Nb2VSi2 [No. 127], (1 0 0) facet, 13.0 Å slab by r2SCAN+SOC => DOS within ~0.2 eV of E_F 0.627 states/eV per atom
MgCuP [P-62m], (10-10) surface, 16.3 Å film by DFT (PBEsol) => DOS within ~0.2 eV of E_F 0.100 states/eV per atom
MgRuCoSi [No. 216], (1 1 0) facet, 8.2 Å slab by BEEF-vdW => DOS within ~0.2 eV of E_F 0.903 states/eV per atom
ThFe2Ge2 [No. 139], (1 0 1) facet, 7.5 Å slab by hybrid DFT (HSE06) (remark: doubtful: the cells may differ in a second way, such as a distortion that only some of them made, so their differences needn't come from the stated change) => DOS within ~0.2 eV of E_F 0.418 states/eV per atom
Ta4FeCo [No. 97], (1 0 0) facet, 12.1 Å slab by HISS (remark: doubtful: the k-mesh, or the interpolation on it, may be too coarse) => DOS within ~0.2 eV of E_F 0.598 states/eV per atom
Sr4Sb2N [No. 139], (1 0 0) facet, 12.6 Å slab by HISS => DOS within ~0.2 eV of E_F 0.593 states/eV per atom
NbPdSi [No. 62], (1 1 0) facet, 8.1 Å slab by DFT (PBEsol) => DOS within ~0.2 eV of E_F 0.703 states/eV per atom
Cu2I3 [No. 9], (0 1 0) facet, 18.4 Å slab by BEEF-vdW => DOS within ~0.2 eV of E_F 0.988 states/eV per atom
YZn2Ge2 [No. 63], (0 0 1) facet, 7.9 Å slab by DFT (PBEsol) => DOS within ~0.2 eV of E_F 0.518 states/eV per atom
orthorhombic YPdAl, (0 0 1) facet, 7.7 Å slab by MS1 => DOS within ~0.2 eV of E_F 0.761 states/eV per atom
RuGeSi [No. 129], (0 0 1) facet, 5.4 Å slab by r2SCAN+SOC => DOS within ~0.2 eV of E_F 0.504 states/eV per atom
Ni5Ge, (100)-cut slab, approx. thickness 11 Å, Pt instead of the outermost Ni by DFT (r2SCAN) => DOS within ~0.2 eV of E_F 0.827 states/eV per atom, spin polarisation in the vicinity of the Fermi level -45.77 %, highest spin moment of any atom 0.649 μB
RuPtNi3Al5 [No. 99], (1 1 0) facet, 4.2 Å slab by hybrid DFT (HSE06) (remark: doubtful) => DOS within ~0.2 eV of E_F 0.426 states/eV per atom
Sc4ZrRh5 [P4/mmm], (110) surface, 6.8 Å film by DFT (PBEsol) => DOS within ~0.2 eV of E_F 0.615 states/eV per atom
LaZn4 [No. 63], (1 0 0) facet, 6.2 Å slab by hybrid DFT (HSE06) (remark: doubtful) => DOS within ~0.2 eV of E_F 0.558 states/eV per atom
Pt2B [No. 194] by optPBE-vdW => DOS within ~0.2 eV of E_F 0.571 states/eV per atom
LaNiAu2 [No. 63], (0 0 1) facet, 15.0 Å slab by DFT (r2SCAN) => DOS within ~0.2 eV of E_F 0.463 states/eV per atom
Sc2TiRh3 [No. 123] by DFT (r2SCAN) => DOS within ~0.2 eV of E_F 0.673 states/eV per atom
MgCoGe [No. 129] by r2SCAN+rVV10 => DOS within ~0.2 eV of E_F 0.470 states/eV per atom
BaBi3 [No. 221] by TASK => DOS within ~0.2 eV of E_F 0.580 states/eV per atom
TiMo3 [No. 11] by r2SCAN-L => DOS within ~0.2 eV of E_F 0.654 states/eV per atom
CaY2Zn2 [No. 127], (1 0 0) facet, 12.3 Å slab by DFT-LDA => DOS within ~0.2 eV of E_F 1.202 states/eV per atom
ZrWGe [No. 62], (0 0 1) facet, 12.4 Å slab by r2SCAN+SOC => DOS within ~0.2 eV of E_F 0.530 states/eV per atom
V2CuGa [No. 11] by DFT-LDA => DOS within ~0.2 eV of E_F 0.656 states/eV per atom